| compound | space group | case | method | remark | result |
|---|---|---|---|---|---|
| initially bare Ir(111), after adsorbing 7.9 F per nm² | - | 0.76 nm² cell | r²SCAN+rVV10 | from a provisional projection | mean F-Ir ICOHP (added F bonded to 1 Ir) -4.21 eV; mean F-Ir bond order ICOBI (added F bonded to 1 Ir) 0.48 |
| gas-phase reaction SiCl3(OPh) → SiCl3 + OPh | - | - | a collision-limit estimate on CCSD(T)//PBE0-D3(BJ) | not checked against measurements | log10 of an upper bound on the high-pressure rate constant in s⁻¹ (200 °C) -26.1; log10 of an upper bound on the high-pressure rate constant in s⁻¹ (300 °C) -18.0; log10 of an upper bound on the high-pressure rate constant in s⁻¹ (400 °C) -12.4 |
| V_O+H complex in a-InGaO with In:Ga = 3:1 | - | H attached to both Ga (1.65 Å) and In (1.93 Å), 2.46 Å from the closest O, charge state q = -1 | r²SCAN | a learned potential made the glass; this method's wavenumbers just missed their lab check | highest harmonic wavenumber of H 1674 cm-1; Bader charge of H -0.43 e |
| decomposition of adsorbed Al(CH3CH(CH2)CH3)Cl to adsorbed AlCl and CH3CH(CH2)CH3 on the Al/Sc termination of Al3Sc(111) | - | - | optB88-vdW//rev-vdW-DF2 | the same calculation in rev-vdW-DF2 missed its lab check | activation barrier from the adsorbed reactant 1.19 eV |
| clean monoclinic HfO2(-111) surface | - | C atom (in C4H12NSi; bonded to 3 H and C; one of 3 alike) of reacted SiH2(NHtBu)2 (split into C4H12NSi (on Hf and O) and C4H10N (on Hf)), surface coverage 0.76 nm⁻² | HSE06 ΔSCF on r²SCAN+rVV10 geometries | its lab check passed, but had no case like this; other products may be lower | core-level C 1s binding energy (from the vacuum level of the adsorbate-free surface, calibrated to one measured line) 290.47 eV |
| SiO2/Si(001) (model 3) | - | Si atom (bonded to 2 O at 1.64 to 1.65 Å and 2 Si at 2.32 to 2.34 Å; 0.7 Å from the defect's centre; 0.9 Å into the Si from the interface) at a regular Si-Si bond with added H (charge 0; spin moment 1 μB; 0.5 Å into the Si from the interface) in a stack | r²SCAN ΔSCF on HSE06 geometries | atoms' shifts narrowly missed their lab check; one small model of the interface; the mean of any spin-split line; the passivant doesn't stay bonded at the defect; the named bond stays whole, and another breaks; the frozen core made Si's shifts 12% too large in test molecules | core-level Si 2p binding-energy shift (relative to the same atom without the defect) 0.09 eV |
| low-density amorphous form of SiO2 | - | one Cl2 molecule, site of lowest insertion energy in one supercell, nearest atom of the unperturbed glass 3.24 Å from its center, tightest contact Cl–O 3.18 Å | PBE0-D3(BJ) on r²SCAN+rVV10 geometries | not checked against measurements; the glass is a bond-switching model | solution energy (from the free gas, negative if bound) -0.46 eV |
| amorphous InGaZnO4 of low density (5.24 g/cm³) | - | In atom (bonded to 5 O; 2.87 Å from the defect) at interstitial H (charge -1; as a hydroxyl; nearest metals Zn at 2.4 Å, In at 2.7 Å, Zn at 2.8 Å, In at 2.9 Å and In at 2.9 Å) | LAK on r²SCAN geometries | such values missed their lab check, which had only other elements; a learned potential made the glass; it may ionize in a larger cell; metals trap two of the electrons, and in HSE06 such forms are almost never as stable as charge +1 | quadrupole coupling C_Q of ¹¹⁵In -248 MHz |
| a free-standing (011) film of 8 cation layers cut from polar orthorhombic (Pca21) ZrO2 | - | polar axis c, with 1 × (F⁻ added on the positive face and H⁺ added on the negative face) per 38 Å² cell | r²SCAN+rVV10 | not checked against measurements | mean bond length in cation layer 7 (counted from the polarization's positive face) 2.154 Å; mean bond length in cation layer 8 (counted from the polarization's positive face) 2.095 Å |
| MoOBr* → MoO* + Br* on Mo(111) | - | - | optB88-vdW//rev-vdW-DF2 | the same calculation in rev-vdW-DF2 missed its lab check | activation barrier from the adsorbed reactant 0.39 eV |
| Os2Al3 | I4/mmm | randomly placed Os atoms on Al sites, 6.0 per 100 lattice sites, or 10% of the Al sites, begun with parallel moments, atoms at rest, averaged over directions, two spin channels in parallel | LDA + Kubo-Greenwood on PBEsol geometries | not checked against measurements; over 15% unsure, as the sampled cells differ; spin mixing could raise it | residual resistivity 204 μΩ cm; residual resistivity per defect concentration 34 μΩ cm per % of sites |
| cubic NiAl (nickel monoaluminide) | No. 221 | isolated 1.21 nm thick (110) slab, 6 atomic layers thick, top surface covered by an ordered chlorine overlayer at 8.6 atoms nm⁻², T = 300 K, current ∥ [001] | PBEsol on rescaled r²SCAN geometries | not checked against measurements; the adsorbed atoms are so close that they probably repel and overlap | ballistic conductance per width 14.1 G₀/nm; ballistic conductance per cross-sectional area 0.897 ×10¹⁵ S/m²; ratio to the bulk's ballistic conductance per area 0.902; ratio to the bulk's conductivity (at the same constant relaxation time) 0.675; ratio to the clean film's ballistic conductance (along the same crystal direction) 0.897 |
| isolated system of one neutral barium atom and one neutral rhenium atom | - | energetically lowest electronic state obtained | scalar-relativistic r²SCAN | - | energy of the next electron configuration found above the lowest (0.4 Å apart) 0.74 eV; energy of the next electron configuration found above the lowest (0.7 Å apart) 0.06 eV; energy of the next electron configuration found above the lowest (0.8 Å apart) 0.75 eV; energy of the next electron configuration found above the lowest (0.9 Å apart) 0.98 eV; energy of the next electron configuration found above the lowest (1.2 Å apart) 0.59 eV; energy of the next electron configuration found above the lowest (1.3 Å apart) 0.83 eV |
| MoSi2 | - | step along [3-31] on the (110) surface, C11b structure, unreconstructed, one layer high, from the vicinal (4 3 -3) surface with terraces 7.9 Å wide, for the Mo atom with 9 neighbours within 3.13 Å | GGA-PBEsol | - | outward displacement from the bulk site (normal to the vicinal surface) -0.03 Å; mean change in its bond lengths from the bulk -0.6 %; centre of its occupied d states (relative to the Fermi level) -2.57 eV |
| Rh thermal ALD process [RhCl(CO)2]2/H2 on Rh(111) | - | doses: 10 Pa for 2 s then 100 Pa for 10 s, with 5 s purges | a mean-field microkinetic model on rev-vdW-DF2 (worse than guessing on published processes) | this model missed its lab check; the model has no sink for the precursor's carbon, so any that stays limits growth; self-limited growth | net Rh growth per cycle (100 °C) 0.21 atoms/nm²; net Rh growth per cycle (200 °C) 4.5 atoms/nm² |
| gas-phase CF3 elimination from Te(CF3)Cl⁻ yielding TeCl⁻ | - | - | ωB97M-V//ωB97X-D3(BJ) | not checked against measurements | dissociation energy at 0 K 1.83 eV |
| uncovered (0001) face of ruthenium | - | band of the symmetric C-H stretch of CH2 bonded to C and S (one mode per cell) at the reacting site after the step EtSH → SEt* + H* (EtSH dissociates at a bond to H), cell area 1.0 nm² | r²SCAN+rVV10 | not checked against measurements; the product may have lower forms | infrared intensity (per cell, field normal to the surface) 0.6 km/mol |
| gas-phase dissociative ionization e⁻ + BH2(OSiMe3) → BH(OSiMe3)⁺ + H + 2 e⁻ | - | - | r²SCAN-D4//ωB97X-D3(BJ) | not checked against measurements | thermochemical threshold energy at 0 K 9.92 eV |
| amorphous In-Ga oxide (In:Ga = 1:1) | - | Ga atom (neighbours O at 1.82, 1.84, 1.86 and 2.20 Å; nearest metal Ga at 2.89 Å; 2.19 Å from the defect) at an O vacancy (charge +1; the missing O was bonded to 3 Ga; nearest metals Ga at 1.9 Å, Ga at 2.2 Å, Ga at 2.2 Å, Ga at 3.3 Å and In at 3.3 Å) | HSE06 on r²SCAN geometries | a learned potential made the glass; it may ionize in a larger cell; this form is never the stable one in HSE06 | net s spin on the atom (in its PAW sphere) 0.010 electrons; net p spin on the atom (in its PAW sphere) 0.012 electrons; net d spin on the atom (in its PAW sphere) 0.004 electrons |
| fluorinated α-Al2O3(0001) with 10.2×10¹⁴ F/cm² | - | reaction Al* + 3 F* + CO(g) → Al vacancy + AlF3(CO)(g) at a top Al atom (originally bonded to 3 F and 3 O), with surface reconstruction, 1.37 nm² surface cell | rev-vdW-DF2//r²SCAN+rVV10 | not checked against measurements; the starting site has a lower form; the surface has many rebuilt forms, and lower ones may exist | overall reaction energy per atom removed 3.38 eV |
| interstitial H in amorphous Ga-Zn oxide (Ga:Zn = 1:1) | - | 162-atom sample no. 8 | HSE06 (relaxed in HSE06) | a learned potential made the glass; the activation energy is too high, to judge by measurements | long-range migration barrier from the deepest site (charge +1) 1.19 eV |
| zinc-blende boron phosphide | - | Si interstitial defect, charge state +2 | HSE | from a small supercell, whose images affect the defect strongly; the force constants are rough | on-site force constant of Si (in any direction) 16.0 eV/Å² |
| OH⁻ attack on SiHF2-H in water leading to Si–H cleavage | - | 3 additional explicit H₂O, etchant at 1 mol L⁻¹, alternative pathway (associative) rather than the lowest found | LC-ωPBE-D3(BJ)/SMD//B3LYP-D4 | this method missed its lab check; rough, as a constrained structure stands in for a saddle | Gibbs energy barrier at 25 °C (largest rise from the reactants or any minimum reached first) 91.5 kJ/mol |
| amorphous 1:2:1 indium-gallium-zinc oxide | - | O atom (bonded to 2 Ga and 1 Zn; to 1 Ga and 2 Zn without the defect; 2.53 Å from the defect) at interstitial H (charge -1; as H on metal; nearest metals Zn at 1.6 Å, In at 2.2 Å, Ga at 2.2 Å, Ga at 3.3 Å and Zn at 3.6 Å) | LAK on r²SCAN geometries | such values missed their lab check; a learned potential made the glass; usually not the lowest form at this charge; includes a lasting rearrangement of the glass | quadrupole coupling C_Q of ¹⁷O 4.87 MHz |
| the reaction Al(CH3CH(CH2)CH3)2(Cp)* → Al(CH3CH(CH2)CH3)(Cp)* + CH3CH(CH2)CH3* on Al/Co-terminated CoAl(110) | - | - | harmonic transition-state theory on rev-vdW-DF2 | this method missed its lab check on barriers | log10 of the forward rate constant in s⁻¹ (200 °C) 8.4; log10 of the forward rate constant in s⁻¹ (300 °C) 9.1; log10 of the forward rate constant in s⁻¹ (400 °C) 9.6; log10 of the reaction probability per collision from the gas (300 °C) 0.0 |
| electron attachment to an isolated Ta(SH)4 molecule with dissociation into neutral Ta(SH)3 and the SH⁻ anion | - | - | B2GP-PLYP-D3(BJ)//ωB97X-D3(BJ) | not checked against measurements; a ground state's spin is unsure | thermochemical threshold energy at 0 K 1.59 eV |
| amorphous In-Zn mixed oxide with a molar In-to-Zn ratio of 1:3 | - | O atom (bonded to 2 In and 2 Zn at 1.92 to 2.43 Å), pristine, quenched model 3 | LAK on r²SCAN geometries | such values missed their lab check; a learned potential made the glass | quadrupole coupling C_Q of ¹⁷O -2.44 MHz |
| otherwise clean Si(001)-2×1, with one Sb atom just under the site | - | reaction Cl* + H* → HCl(g) (recombinative desorption) at neighbouring atoms of two dimers in one row (Si-Cl and Si-H), 2.36 nm² cell | r²SCAN+rVV10 | - | zero-point correction to the reaction energy (to the separated products) -0.08 eV |
| SiMe3Cl adsorbed on hydroxylated β-Ga2O3(010), with 5.8 terminal OH and 5.8 bridging OH per nm² | - | 0.73 intact molecules per nm² | r²SCAN+rVV10 | not checked against measurements; at best metastable, as a reacted form is lower in r2SCAN+rVV10 | adsorption energy (negative if bound) -0.69 eV |
| short-circuited metal-insulator-metal stack of W(110), tetragonal P42/nmc Hf0.5Zr0.5O2(100) and W(110) | - | 8 cation planes thick, ordered alloy, clamped to the polar phase's lattice, pseudocubic indices, fourfold axis in the plane along the polar phase's long axis, bcc W strained to fit the film, abrupt single-domain model | PBEsol on r²SCAN+rVV10 geometries | not checked against measurements | energy relative to the same capacitor with a polar film 61 meV per formula unit; part of the energy relative to the polar capacitor that comes from the two interfaces and the field 0.01 J/m² |
| hexagonal YPt2In | No. 194 | r²SCAN geometry | r²SCAN + Boltzmann transport with a constant mean free path | not checked against measurements | transverse orbital magnetoresistance Δρ/ρ (averaged over three axes, with field times mean free path at 100 T nm) 1.3 %; transverse orbital magnetoresistance Δρ/ρ (averaged over three axes, with field times mean free path at 1000 T nm) 36 %; longitudinal orbital magnetoresistance Δρ/ρ (averaged over three axes, with field times mean free path at 100 T nm) 0.62 %; longitudinal orbital magnetoresistance Δρ/ρ (averaged over three axes, with field times mean free path at 1000 T nm) 15 % |
| *SiH2F2 → *SiH2F + *F on NbSi2(10-12) (Si-terminated) | - | - | RPBE//rev-vdW-DF2 | not checked against measurements | reaction energy (each species adsorbed separately) 0.07 eV |